Computed values

Calculations on Ca3Ni4Sn4 [I-43m] with vdW-DF-C09 yield a density of electronic states g(E) within roughly 0.4 eV on either side of the Fermi level of 0.629 states/eV per atom.